Calculated properties

## Sc2In3N5 (space group R3m), (11-20) surface, 5.2 Å film
r2SCAN results
ionization potential: 4.52 eV

## In2PSb (space group Ima2), (010) surface, 11.0 Å film
HSE06 results
ionization potential: 4.97 eV

## CdZn4S2Te3 (space group Cm, #8), (010) facet, 8.3 Å film
PBEsol results
ionization potential: 5.54 eV

## MgAu2F8 (space group C2/m, #12), freestanding sheet, 2 layers
rVV10 results
ionization potential: 8.24 eV

## UTi2O6 (space group C2/m), (110) surface, 3.4 Å film
HISS results
ionization potential: 6.48 eV

## Ga4NP3 (space group P3m1, #156), (11-20) facet, 5.5 Å film
r2SCAN results
ionization potential: 5.75 eV

## Cd3SnSe4 (space group I-42m), (100) surface, 12.5 Å film
HISS results
ionization potential: 5.96 eV

## BaCa2Br6 (space group P-31m), (11-20) surface, 14.7 Å film
r2SCAN results
ionization potential: 7.25 eV

## M-type GdTaO4, (110) facet, 4.8 Å film
HSE06 results
ionization potential: 6.04 eV

## LaCrS3 (space group Pnma, #62), (001) facet, 6.5 Å film
PBEsol results
ionization potential: 4.52 eV

## MgMnBi2S4Br2 (space group C2/m, #12), (110) facet, 11.1 Å film
r2SCAN+rVV10 results
remark: not the ground state
ionization potential: 5.58 eV

## monoclinic GeO2 (space group P2_1/c, #14), (001) facet, 7.0 Å film
PBEsol results
ionization potential: 7.74 eV